Calculated properties

formula; space group; case; method; remark; result; experimental value
fluorite-type Al2Cu; Fm-3m; -; LDA; -; lowest optical phonon at the zone centre (negative if imaginary) 273.0 cm⁻¹; -
Cd3Hg3SSe5; P3m1; -; PBE; -; lowest optical phonon at the zone centre (negative if imaginary) 17.17 cm⁻¹; -
Lu3PbS4; Pm-3m, cubic; -; PBE; -; lowest optical phonon at the zone centre (negative if imaginary) 26.32 cm⁻¹; -
Ta2O5; Cmmm; +3% uniaxial strain along [100]; PET-OMAD-S (machine-learned potential); -; lowest optical phonon at the zone centre (negative if imaginary) -48.56 cm⁻¹; -
GeSiO4; Pmn21, orthorhombic; shear strain of +4.5% between the [001] and [100] directions; rigid-ion Morse (force field); -; lowest optical phonon at the zone centre (negative if imaginary) 145.3 cm⁻¹; -
BaIn2Si2; P4mm, tetragonal; -; PET-OMat-S (machine-learned potential); -; lowest optical phonon at the zone centre (negative if imaginary) 51.40 cm⁻¹; -
MgZnO2; R3m, rhombohedral; +2.4% biaxial (0001) strain at constant perpendicular cell length; r2SCAN; -; "lowest optical phonon at the zone centre (negative if imaginary) 128.3 cm⁻¹; mean electronic relative permittivity 3.537; long-wavelength refractive index (mean over directions) 1.881; birefringence (extraordinary less ordinary index) -0.043"; -
SnGe3; P-3m1, trigonal; biaxial ε∥ = +4.5%, (0001) plane; PBEsol; -; lowest optical phonon at the zone centre (negative if imaginary) 36.10 cm⁻¹; -
B2NP; R3m, rhombohedral; +1.6% biaxial (11-20) strain at constant perpendicular cell length; LDA; -; lowest optical phonon at the zone centre (negative if imaginary) 303.8 cm⁻¹; -
LiAgCl2; R3m; -; PET-OMat-S+D3(BJ) (machine-learned potential); -; lowest optical phonon at the zone centre (negative if imaginary) 29.93 cm⁻¹; -
Sr2NbZrO6; P4/mmm, tetragonal; -; MACE-MPA-0 (machine-learned potential); -; lowest optical phonon at the zone centre (negative if imaginary) -80.52 cm⁻¹; -
KAgTe; P4/nmm; +0.5% uniaxial strain along [100]; PBEsol; -; lowest optical phonon at the zone centre (negative if imaginary) 13.50 cm⁻¹; -
FeOCl-type TiNBr; -; biaxial ε∥ = -0.75%, (001) plane; PBE+D3(BJ); -; lowest optical phonon at the zone centre (negative if imaginary) 69.12 cm⁻¹; -
zinc-blende AlP; F-43m; +0.5% biaxial strain in the (110) plane; PBEsol; -; "lowest optical phonon at the zone centre (negative if imaginary) 429.3 cm⁻¹; mean electronic relative permittivity 8.333; long-wavelength refractive index (mean over directions) 2.887"; "unstrained AlP (F-43m): electronic permittivity = 7.5 (300 K); unstrained AlP (zincblende, F-43m): refractive index = 3 (298 K)"
InBPBi; Pmm2, orthorhombic; -; MACE-MPA-0 (machine-learned potential); doubtful: it relaxed to a cell whose proportions differ from the given one's by over 8%; lowest optical phonon at the zone centre (negative if imaginary) 41.93 cm⁻¹; -
Sc3AlO6; R3, rhombohedral; -; MACE-MPA-0 (machine-learned potential); -; lowest optical phonon at the zone centre (negative if imaginary) 202.7 cm⁻¹; -
GaS; R-3m, rhombohedral; +2.4% biaxial (0001) strain at constant perpendicular cell length; SevenNet-0+D3(BJ) (machine-learned potential); -; lowest optical phonon at the zone centre (negative if imaginary) 46.60 cm⁻¹; -
HfZrC2; P4/mmm; -1.5% uniaxial strain along [100]; PBE; -; lowest optical phonon at the zone centre (negative if imaginary) 179.6 cm⁻¹; -
antiperovskite Cr3GaN; Pm-3m, cubic; biaxial ε∥ = -1.2%, (001) plane; r2SCAN; -; lowest optical phonon at the zone centre (negative if imaginary) 68.17 cm⁻¹; -
WS2; -; isolated sheet; MACE-MPA-0 (machine-learned potential); -; lowest optical phonon at the zone centre (negative if imaginary) 262.2 cm⁻¹; -
Al2PAs; P-4m2, tetragonal; -; LDA; -; "lowest optical phonon at the zone centre (negative if imaginary) 115.7 cm⁻¹; mean electronic relative permittivity 8.858"; -
AlB2-type MgB2; P6/mmm, hexagonal; -; PBE; -; lowest optical phonon at the zone centre (negative if imaginary) 335.0 cm⁻¹; -
HfWN; Cm, monoclinic; -; PET-MAD-S 1.6 (machine-learned potential); -; lowest optical phonon at the zone centre (negative if imaginary) 87.30 cm⁻¹; -
matlockite-type PbFBr; -; -; PBEsol; -; "lowest optical phonon at the zone centre (negative if imaginary) 41.66 cm⁻¹; mean electronic relative permittivity 5.538; long-wavelength refractive index (mean over directions) 2.353"; -